AgNbO₃ in P4mm, No. 99 was studied in HSE06+BSE, where its spectral reflectance at 589 nm equals 19.67 % and its real refractive index (589 nm) equals 2.594.

Within HSE06, SnZnSe₂ in Pmmn, No. 59 is found to have a spectral reflectance at 589 nm of 40.60 %, a real refractive index (589 nm) of 4.320, a real refractive index (193 nm) of 1.880 and an extinction coefficient at 193 nm of 1.859.

LiO in P4₂/mnm, No. 136 was studied in r²SCAN, where its spectral reflectance at 589 nm equals 5.608 %, its real refractive index (589 nm) equals 1.621, its extinction coefficient at 589 nm equals 0.000, its real refractive index (193 nm) equals 1.878 and its extinction coefficient at 193 nm equals 0.008.

Within SCAN, Ba2AuTlO4 in P4/mmm is found to have a spectral reflectance at 589 nm of 16.41 %, a real refractive index (589 nm) of 2.359, an extinction coefficient at 589 nm of 0.080, a real refractive index (193 nm) of 1.696 and an extinction coefficient at 193 nm of 0.962.